Calculations on MnIr₅ (P2/m) with DFT (r2SCAN) yield a G-modulus of 195 GPa and a modulus of elasticity of 484 GPa.
Calculations on FeCo₅Al₄ (P4/mmm) with DFT (r2SCAN) yield a density ρ of 6.69 g/cc, an energy relative to the most stable decomposition products of 16 meV per atom, a cohesive energy per atom of 4.73 eV per atom and a total density of states (TDOS) at EF of 0.22 per eV per atom.
With DFT (r2SCAN), we obtain for the In₃AsO₇ (121̄) surface (P2₁/m) a γ_surf of 1.0 J/m^2.
With DFT (r2SCAN), we obtain for Hf₃Zr₂Ni₂ (C2/m) a G-modulus of 45 GPa and a modulus of elasticity of 119 GPa.
Calculations on Ag8In3 (C2/m) with DFT (r2SCAN) yield a ΔEf of 0.0 eV per atom.
With r2SCAN+U, scaled to measurement, we obtain for Mg2Al2S5 (P-3m1) a Mn²⁺ emission energy (r2SCAN+U) of 1.70 eV.
Calculations on In2V2O7 (Fd-3m) with hybrid DFT (HSE06) yield a theoretical minimum direct energy gap of 2.64 eV, a density ρ of 6.24 g/cc and an energy relative to the most stable decomposition products of 91 meV per atom.
With r2SCAN+rVV10, we obtain for RbGaGeAs₄ (Pnma) a ΔEf of -0.4 eV per atom.
With PET-MAD, we obtain for Sc₃Cu₄Si₄ (Immm) (temperature: 1200) a difference between the highest and lowest coefficients of linear thermal expansion along the lattice axes over 300–1200 K, from molecular dynamics with a universal machine-learning interatomic potential of 2.6 ×10⁻⁶ K⁻¹.
Calculations on Cd₄Te₂SeS (I4̄2m) with the study of doping limits (r2SCAN+rVV10, against HSE06's band edges) yield an upper limit of the Fermi level under n-type doping, measured down from the CBM of -0.67 eV and an EF − EV at the p-type doping limit of -0.19 eV.
With DFT (PBEsol), we obtain for Ir₃Zn (Imm2) a cell volume per atom of 14 Å³/atom.
With r2SCAN, against HSE06's band edges, we obtain for Fe on Zn's site in Zn3TeS2 (Cc) a donor energy level below the bottom of the conduction band of 2.04 eV, an EA − EV of 2.14 eV and a deepest defect transition level, from the nearer of the VBM and CBM of 0.53 eV.
With DFT (r2SCAN), we obtain for Er6InGa2 (Immm) (remark: 4f moments left out) a magnetization M of 0.0 μB per atom.
With r2SCAN+U, we obtain for Ni3(AsO4)2 (Cmce) a lowest energy change on exchanging the positions of two dissimilar atoms of 5.29 eV.
With hybrid DFT (HSE06), we obtain for Sr₇Ag₈Sn(AsO₄)₈ (P1) a ΔEf of -1.6 eV per atom.
With hybrid DFT (HSE06), we obtain for Mg3Nb6O11 (P-3m1) a ΔEf of -2.6 eV per atom.